First-principles data

Compound  Space group  Functional  Result
rhombohedral Au1 Ca3 Zn8  R3m, #160  r2SCAN  average net Bader charge per Ca atom 1.30 e; average net Bader charge per Au atom -0.91 e; average net Bader charge per Zn atom -0.38 e
trigonal H3 K1 Na2  P-3m1, #164  r2SCAN  average net Bader charge per K atom 0.76 e; average net Bader charge per Na atom 0.84 e; average net Bader charge per H atom -0.81 e